Calculated properties

Calculations on a film, in (11$\bar{2}$0) orientation, of FGeSr (≈8-Å-thick layer with the outermost Ge substituted by Si, indices in the ordered crystal's lattice basis) with BLYP yield a VBM depth below vacuum of 2.56 eV.
With HSE12s, we obtain for trigonal Co$_{2}$Ga$_{3}$ in P$\bar{3}$m1 a bulk modulus B$_{0}$ of 163 GPa.
With rVV10, we obtain for monoclinic Ga$_{2}$Se$_{5}$ in C2/m a heat of formation of -0.36 eV atom⁻¹.
Calculations on Ru substituting for Ir in Ti5TaIr2 in P-4m2 (1 in 8) with r²SCAN+rVV10 yield a substitutional energy of 1.31 eV.
Calculations on stannite Ag$_{2}$CdGeSe$_{4}$ in I$\bar{4}$2m with r2SCAN yield a theoretical bandgap energy of 0.29 eV.
Calculations on cubic AlLaMgY(110) surface in F$\bar{4}$3m (5.3 Å slab) with PBEsol yield a near-Fermi-level density of states (DOS, window half-width ≈ 0.2 eV) of 1.425 states/eV per atom.
Calculations on monoclinic Cu$_{2}$InPd$_{8}$ in C2/m with PET-OMat-S (machine-learned potential) yield a heat of formation of -0.22 eV atom⁻¹.
Calculations on triclinic Cd$_{3}$Hg$_{2}$S$_{6}$Zn in P1 with HSE06 yield a ρ$_{calc}$ of 5.598 g cm⁻³, a nearest-neighbor distance averaged over all atoms of 2.468 Å, a lattice parameter a of 6.717 Å, a b-axis lattice constant of 7.126 Å, a c-axis length of 7.128 Å and a mean separation ⟨d⟩ between cadmium and its 4 closest neighbors of 2.544 Å.
Calculations on tetragonal Br$_{2}$HTl(100) surface in I4/mcm (14.7 Å slab) with TASK yield a theoretical minimum direct band gap of 4.719 eV.
With HSE06, we obtain for rhombohedral AlMg$_{2}$Pd$_{4}$Y(11$\bar{2}$0) surface in R$\bar{3}$m (9.0 Å slab) a vacuum work function of 3.85 eV.
With MACE-MPA-0 (machine-learned potential), we obtain for a neutral Pt antisite on the Si site (site 1 of 3) in tetragonal Ni$_{3}$PtSi$_{4}$Y$_{2}$ in P$\bar{4}$m2 (relative to the pure elements, supercell of 30 atoms) a ΔE$_{f}$ of 0.52 eV.
With r2SCAN, we obtain for a neutral La vacancy in La2Pt4Al3Si in P-4m2 (30-atom cell, from the pure elements) a ΔE$_{f}$ of 4.40 eV.
Calculations on a sheet of Sb3Se4 in C2/m (1 layer) with rev-vdW-DF2 (remark: doubtful: it relaxed to a cell whose proportions differ from the given one's by over 8%) yield a vacuum work function of 4.75 eV.
Calculations on orthorhombic ordered Mg$_{0.5}$Zn$_{0.5}$O(100) surface in Pna2$_{1}$ (5.7 Å slab) with r2SCAN yield a specific surface energy of 1.25 J/m^2.
Calculations on trigonal MnNiO$_{8}$Se$_{2}$ in P$\bar{3}$m1 with r²SCAN+rVV10 (remark: not the ground state) yield a largest atomic spin magnetic moment of 4.509 Bohr magnetons.
With PBEsol, we obtain for a film, in (0001) orientation, of AcAt$_{3}$ (~12 Å thick, outermost At replaced by I) a nearest-neighbor distance averaged over all atoms of 3.367 Å, a vertical distance between the top and bottom atoms of 10.24 Å and a nearest-neighbour distance from a substitution site to the rest of the slab of 3.268 Å.